Formula	Space group	System	Theory	E_vac − EF [eV]
LaRu2Si2 (lanthanum ruthenium silicide)	I4/mmm	(0 0 1) facet	r2SCAN+rVV10	2.08
Fe-Pd compound FePd3	P-3m1	(20-21) facet	r²SCAN	4.89
Mg13Cd4Al12	I-43m	(100) surface	PBEsol	4.10
Ir2Zn2Sb (iridium zinc antimonide)	Pcca	(0 2 1) facet	r²SCAN	4.64